Computed values

r2SCAN shifted to the HSE06 gap run on CaMg2Al6O12 (space group P-6) finished: refractive index for 589 nm light polarised normal to the c axis = 1.75, c-axis refractive index at 589 nm = 1.73
r2SCAN+rVV10 shifted to the HSE06 gap run on tetragonal LiVCl₂F₄ (space group #139) finished: refractive index for 589 nm light polarised normal to the c axis = 1.94, c-axis refractive index at 589 nm = 3.45
r2SCAN shifted to the HSE06 gap run on triclinic HfTiO₄ (space group #1) finished: RI at 589 nm (⊥ ac plane) = 2.18, 589 nm refractive index for polarization 7° off the c-axis = 2.29, index of refraction at 589 nm approximately perpendicular to the bc-plane = 2.31
r2SCAN+rVV10 shifted to the HSE06 gap run on monoclinic LiPdPaTe₃ (space group #11) finished: refractive index n at 26° from [100] (λ = 589 nm) = 3.33, 589 nm refractive index for polarization 18° off the c-axis = 3.99, index of refraction for b-polarized light (589 nm) = 4.27
r2SCAN+U shifted to the HSE06 gap run on tetragonal Ba₅Gd₈Co₄O₂₁ (space group #87) finished: refractive index for 589 nm light polarised normal to the c axis = 2.10, c-axis refractive index at 589 nm = 2.07
r2SCAN+rVV10 shifted to the HSE06 gap run on rhombohedral Tl₅BrCl₄ (space group #166) finished: refractive index for 589 nm light polarised normal to the c axis = 2.22, c-axis refractive index at 589 nm = 2.23
r2SCAN shifted to the HSE06 gap run on monoclinic Na(N₂H₄)₂(BH₄) (space group #9) finished: index of refraction for b-polarized light (589 nm) = 1.53, refractive index n at 34° from [100] (λ = 589 nm) = 1.53, 589 nm refractive index for polarization 45° off the c-axis = 1.55
r2SCAN shifted to the HSE06 gap run on orthorhombic CuCoPtS₄ (space group #74) finished: a-axis refractive index at 589 nm = 4.78, index of refraction for b-polarized light (589 nm) = 4.84, c-axis refractive index at 589 nm = 4.97
r2SCAN+rVV10 shifted to the HSE06 gap run on NpOCl4 (space group I4/m) finished: refractive index for 589 nm light polarised normal to the c axis = 2.46, c-axis refractive index at 589 nm = 2.19
r2SCAN+rVV10 shifted to the HSE06 gap run on As2O3 (space group P21) finished: 589 nm refractive index for polarization 24° off the c-axis = 1.90, index of refraction for b-polarized light (589 nm) = 1.99, refractive index n at 12° from [100] (λ = 589 nm) = 2.04 [observed: As2O3 (cubic (arsenolite), Fd-3m): refractive index 1.755 (single crystal, at 589 nm)]
r2SCAN shifted to the HSE06 gap run on monoclinic Bi₄MnS₇ (space group #12) finished: 589 nm refractive index for polarization 28° off the c-axis = 3.54, refractive index n at 14° from [100] (λ = 589 nm) = 3.99, index of refraction for b-polarized light (589 nm) = 4.15
r2SCAN shifted to the HSE06 gap run on monoclinic Th(SeO₃)(SeO₄) (space group #14) finished: 589 nm refractive index for polarization 25° off the c-axis = 1.85, index of refraction for b-polarized light (589 nm) = 1.87, refractive index n at 12° from [100] (λ = 589 nm) = 1.89
r2SCAN shifted to the HSE06 gap run on hexagonal Rb₂Si₄O₉ (space group #176) finished: refractive index for 589 nm light polarised normal to the c axis = 1.63, c-axis refractive index at 589 nm = 1.65
r2SCAN+rVV10 shifted to the HSE06 gap run on tetragonal Rb₂ThBr₅Cl (space group #107) finished: refractive index for 589 nm light polarised normal to the c axis = 1.82, c-axis refractive index at 589 nm = 1.81
r2SCAN shifted to the HSE06 gap run on rhombohedral Na₄MgU₃N₈ (space group #166) finished: refractive index for 589 nm light polarised normal to the c axis = 2.81, c-axis refractive index at 589 nm = 2.25
r2SCAN+rVV10 shifted to the HSE06 gap run on orthorhombic AuAlS₂ (space group #67) finished: a-axis refractive index at 589 nm = 2.47, index of refraction for b-polarized light (589 nm) = 2.79, c-axis refractive index at 589 nm = 2.30
r2SCAN+rVV10 shifted to the HSE06 gap run on triclinic C₁₄H₁₇ClN₂O₃ (space group #2) finished: refractive index n at 12° from [100] (λ = 589 nm) = 1.55, index of refraction at 589 nm for light polarized almost perpendicular to the ac-plane = 1.86, c-axis refractive index at 589 nm = 2.35
r2SCAN shifted to the HSE06 gap run on tetragonal Cu₆MnTaS₈ (space group #115) finished: refractive index for 589 nm light polarised normal to the c axis = 2.51, c-axis refractive index at 589 nm = 2.57
r2SCAN+U shifted to the HSE06 gap run on triclinic SrZnCo(PO₄)₂ (space group #2) finished: principal refractive index at 589 nm (21° from b) = 1.70, 589 nm refractive index for polarization 18° off the c-axis = 1.72, refractive index n at 37° from [100] (λ = 589 nm) = 1.74
r2SCAN shifted to the HSE06 gap run on monoclinic Sr₄GeN₄ (space group #14) finished: index of refraction at 589 nm approximately perpendicular to the bc-plane = 2.61, index of refraction for b-polarized light (589 nm) = 2.65, 589 nm refractive index for polarization 3° off the c-axis = 2.76
r2SCAN+U shifted to the HSE06 gap run on trigonal KMo(SO₄)₂ (space group #147) finished: refractive index for 589 nm light polarised normal to the c axis = 1.70, c-axis refractive index at 589 nm = 1.72
r2SCAN+rVV10 shifted to the HSE06 gap run on monoclinic Cs₂Sc₂NpS₆ (space group #12) finished: refractive index along c* at a wavelength of 589 nm = 2.13, a-axis refractive index at 589 nm = 2.31, index of refraction for b-polarized light (589 nm) = 2.32
r2SCAN shifted to the HSE06 gap run on Na3ErSc2Se6 (space group C2/m) finished: refractive index along c* at a wavelength of 589 nm = 2.45, index of refraction for b-polarized light (589 nm) = 2.71, a-axis refractive index at 589 nm = 2.71
r2SCAN shifted to the HSE06 gap run on orthorhombic La₃BiO₄Cl₄ (space group #38) finished: a-axis refractive index at 589 nm = 2.12, index of refraction for b-polarized light (589 nm) = 2.12, c-axis refractive index at 589 nm = 2.06
r2SCAN shifted to the HSE06 gap run on monoclinic Na₃CeU₂N₆ (space group #12) finished: 589 nm refractive index for polarization 34° off the c-axis = 2.20, principal refractive index at 589 nm (44° from b) = 2.78, principal refractive index at 589 nm (46° from b) = 2.87
r2SCAN shifted to the HSE06 gap run on monoclinic Zn₂InSbO₆ (space group #15) finished: index of refraction at 589 nm approximately perpendicular to the bc-plane = 1.92, 589 nm refractive index for polarization 10° off the c-axis = 1.93, index of refraction for b-polarized light (589 nm) = 1.94
r2SCAN shifted to the HSE06 gap run on SrCa(OH)2Br2 (space group P3m1) finished: refractive index for 589 nm light polarised normal to the c axis = 1.75, c-axis refractive index at 589 nm = 1.76
r2SCAN shifted to the HSE06 gap run on rhombohedral CaYPS (space group #160) finished: refractive index for 589 nm light polarised normal to the c axis = 3.48, c-axis refractive index at 589 nm = 3.11
r2SCAN shifted to the HSE06 gap run on orthorhombic Ag₂HgSF₂ (space group #63) finished: a-axis refractive index at 589 nm = 2.22, index of refraction for b-polarized light (589 nm) = 2.26, c-axis refractive index at 589 nm = 2.25
r2SCAN shifted to the HSE06 gap run on tetragonal Ga₂GeS (space group #122) finished: refractive index for 589 nm light polarised normal to the c axis = 3.77, c-axis refractive index at 589 nm = 4.17
r2SCAN+rVV10 shifted to the HSE06 gap run on Rb2AgAuBr6 (space group I4/mmm) finished: refractive index for 589 nm light polarised normal to the c axis = 1.37, c-axis refractive index at 589 nm = 3.09
r2SCAN shifted to the HSE06 gap run on orthorhombic Sm₄GaSbS₉ (space group #41) finished: a-axis refractive index at 589 nm = 2.92, index of refraction for b-polarized light (589 nm) = 2.83, c-axis refractive index at 589 nm = 2.75